First-principles data

TiSiC2 [P3m1], +1.6% biaxial strain in the (11-20) plane / revPBE (remark: doubtful: the k-points may have missed a band edge, or a crossing of bands) / calculated electronic band gap 1.14 eV
Ca$_{2}$CrO$_{6}$Re [Fm$\bar{3}$m, No. 225] / PBE+U (remark: doubtful) / DOS near E$_{F}$ (about ±0.2 eV) 0.242 states/eV per atom / spin polarization near the Fermi level -100 % / largest atomic spin magnetic moment 2.670 μ_B
Co$_{3}$SSeSi$_{2}$ [R3m, No. 160] / GGA-PBE / net magnetization 0.11 Bohr magnetons per atom
WCrO6 [P4/mmm] / SCAN / DOS near E$_{F}$ (about ±0.2 eV) 0.395 states/eV per atom
Ag$_{2}$Cl$_{3}$K [Immm, No. 71] / GGA-PBE / effective mass of electrons 0.33 m0
Fe$_{5}$MnO$_{8}$ [F$\bar{4}$3m, No. 216] / SevenNet-l3i5 (machine-learned potential) / arithmetic mean of the Voigt and Reuss shear moduli 41.74 GPa / Hill Young's modulus E$_{H}$ 110.3 GPa / C$_{11}$ 132.9 GPa / C$_{12}$ 87.80 GPa / C$_{44}$ 63.01 GPa / VRH Poisson's ratio 0.321
Ga$_{2}$H$_{2}$Sr [P$\bar{3}$m1, No. 164], fixed BaGa$_{2}$H$_{2}$ cell / PW91 / DOS near E$_{F}$ (about ±0.2 eV) 0.044 states/eV per atom
Al$_{2}$InSb$_{3}$ [P3m1, No. 156] / LDA / heat of formation 0.19 eV atom⁻¹